First-principles data

We ran r2SCAN+rVV10 on trigonal TiHgTeO6 (P312, #149) and found that its formation energy is -1.72 eV/atom.
We ran the study of adsorption in HSE06 (starting from r2SCAN's structures) on the (001) surface plane of orthorhombic intermetallic CaAgTlIn (Pnma, #62) and found that its adsorption energy of H by HSE06 is 0.10 eV, its adsorption energy of CO by HSE06 is -0.47 eV and its adsorption energy of H less that of CO by HSE06 is 0.57 eV.
We ran hybrid DFT (HSE06) on G-La2Si2O7 (P21/c) and found that its calculated least direct gap is 6.94 eV.
When Au2AsP2 (C2/m) is calculated with hybrid DFT (HSE06), the calculated band gap is 0.09 eV.
We ran DFT (r2SCAN) on the (10-13) surface plane of hexagonal intermetallic ErPt2Ga (P63/mmc, #194) and found that its surface energy is 1.40 J/m2.
We ran DFT (r2SCAN) on trigonal tantalum gold nitride (Ta2AuN) (P-3m1, #164) and found that its net magnetic moment is 0.00 μB/atom.
When the (110) surface plane of monoclinic copper niobium oxide (CuNbO3) (C2/m, #12) is calculated with HSE06, as a correction to r2SCAN+rVV10, the ionisation energy by HSE06 is 7.09 eV and the electron affinity by HSE06 is 4.84 eV.
When the (102) surface plane of orthorhombic strontium tin sulfide (Sr3SnS4) (Pmmm, #47) is calculated with r2SCAN+rVV10, the surface energy is 0.49 J/m2.
When triclinic BeMg15Si16As24P8 (P1, #1) is calculated with r2SCANh, the calculated band gap is 1.96 eV.
When orthorhombic gold vanadium oxide (AuVO3) (Pbcm, #57) is calculated with DFT (r2SCAN), the formation energy is -1.68 eV/atom.
We ran DFT (r2SCAN) on tetragonal yttrium manganese iron silicide (YMnFeSi2) (I-4m2, #119) and found that its largest atomic moment is 2.98 μB, its magnetisation is 0.00 T, its size of the spin polarisation at Fermi level is 0.00 % and its lead of parallel spins over the best other order is -4 meV per magnetic atom.
We ran DFT (PBEsol) on the (010) surface plane of C49 titanium disilicide and found that its surface energy is 1.92 J/m2.